Calculated properties

Formula, Space group, Case, Theory, Remark, Result
TaWMo₂S₈, P3m1, -, GGA-PBE, doubtful, DOS near E_F (about ±0.4 eV) 0.172 states/eV per atom
Ti₃V₂Ge₃, P6₃/mcm, [0001] axis strained uniaxially by -1.6%, GGA-PBE, -, DOS near E_F (about ±0.4 eV) 0.750 states/eV per atom; E_strain 4.008 meV/atom; uniaxial stress (tension positive) -5.178 GPa
HfFe₆Ga₆, Immm, -1.5% equibiaxial strain in (001), LDA, -, DOS near E_F (about ±0.4 eV) 0.698 states/eV per atom; electron spin polarization in an energy window around E_F -28.00 %; maximum site-projected spin moment 1.545 Bohr magnetons; E_strain 6.907 meV/atom; mean biaxial stress (tension positive) -5.767 GPa
Ti3Nb3Al2C4, P3m1, +1% biaxial strain in the (0001) plane, GGA-PBEsol, -, DOS near E_F (about ±0.4 eV) 0.328 states/eV per atom; E_strain 2.780 meV/atom; mean biaxial stress (tension positive) 3.650 GPa
Ba₄Mg₂In₂Si₃Ge, Fmm2, -, GGA-PBE, -, DOS near E_F (about ±0.4 eV) 0.477 states/eV per atom
ZrTa3Nb4N8, P3m1, "+1% biaxial strain in the (0001) plane, other dimensions held", r²SCAN, -, DOS near E_F (about ±0.4 eV) 0.227 states/eV per atom; E_strain 5.248 meV/atom; mean biaxial stress (tension positive) 7.950 GPa
Ti₂NbN₃, Immm, -, LDA, -, DOS near E_F (about ±0.4 eV) 0.432 states/eV per atom
Mo3P, I-42m, -1.6% uniaxial strain along [100], GGA-PBE, -, DOS near E_F (about ±0.4 eV) 0.676 states/eV per atom
Hf₂Ti₂AlN₃, P6₃/mmc, -, revTPSS, -, DOS near E_F (about ±0.4 eV) 0.273 states/eV per atom
ScCr₂, P6₃/mmc, -, r²SCAN, -, DOS near E_F (about ±0.4 eV) 1.339 states/eV per atom
WIr3O8, R-3, +2.4% biaxial strain in the (0001) plane, GGA-PBE, -, DOS near E_F (about ±0.4 eV) 0.254 states/eV per atom
Re₂Mo₂SeTe₇, Pm, -, r2SCAN+SOC, -, DOS near E_F (about ±0.4 eV) 0.417 states/eV per atom
PdAu2In3, Cmmm, "-3% biaxial strain in the (100) plane, other dimensions held", GGA-PBEsol, doubtful, DOS near E_F (about ±0.4 eV) 0.353 states/eV per atom; E_strain 23.79 meV/atom
Ta4WN4Cl4, P3m1, at 4 GPa, vdW-DF-cx, -, DOS near E_F (about ±0.4 eV) 0.463 states/eV per atom
Ba₂La₂MnO₆, I4/mmm, -, GGA-PBEsol, doubtful, DOS near E_F (about ±0.4 eV) 0.199 states/eV per atom; electron spin polarization in an energy window around E_F -34.21 %
La2Pd2ZnSn, Pc, -, vdW-DF, -, DOS near E_F (about ±0.4 eV) 0.693 states/eV per atom